Calculated properties

compound, symmetry, system, method, remark, result
ThCuSi, P63/mmc, (0001) surface, RPBE, -, "E_ads(dissociated CH4, adjacent fragments, RPBE) -0.75 eV"
InPdCl7, No. 12, -, r2SCAN+rVV10, -, net spin moment 0.00 μB/atom
BaAsO2I, No. 63, -, r2SCAN+rVV10, -, crystal density 5.31 g/cm3; decomposition energy ΔE_d (compound minus competing phases) 101 meV atom⁻¹; atomisation energy per atom 4.43 eV atom⁻¹
BiNaCs2Cl6, No. 225, -, vdW-DF3-opt2, -, net spin moment 0.00 μB/atom
Tm5Pd2Tl, P4/mmm, -, r²SCAN, 4f moments left out, maximum magnetic moment on an individual atom 0.29 Bohr magnetons; saturation magnetic polarisation J_s 0.00 T; magnitude of the spin polarisation P at the Fermi energy 0.0 %; energy gain of the FM state over the most stable alternative spin configuration -8 meV per magnetic atom
cubic perovskite VSrO3, -, -, r²SCAN, -, net spin moment 0.20 μB/atom
BiAuBa, No. 187, -, r2SCAN+rVV10, -, net spin moment 0.00 μB/atom
AuLaBa, No. 186, -, r2SCAN+rVV10, -, E_f -0.39 eV atom⁻¹
La3Nb2N6, I4/mmm, -, LDA, -, crystal density 7.12 g/cm3; density of states at the Fermi energy 0.22 per eV per atom
"phosphorus-doped ZnTe with a dopant concentration of 10^17.65 cm⁻³, grown at 450 °C and anion share 0.31", -, -, VASP (PBEsol), an upper limit, base-10 logarithm of the compensating charge per cubic centimeter 12
AlBiBa3O3, No. 11, -, r2SCAN+rVV10, -, E_f -2.57 eV atom⁻¹
ZnIr3, No. 139, -, "a learned potential, on slabs that it relaxed and DFT didn't", -, "average surface energy of the equilibrium crystal shape from slabs relaxed with a machine-learned potential rather than DFT 2.62 J m-2; fractional contribution of the dominant facet family to the Wulff surface area, using MLFF-relaxed rather than DFT-relaxed slabs 70 %; Wulff shape flatness (MLIP-relaxed slabs, no DFT relaxation) 1; equilibrium morphology elongation (slabs optimised with an ML potential, not with DFT) 1.03; ECS sphericity from MLFF-relaxed slabs without DFT relaxation 0.92"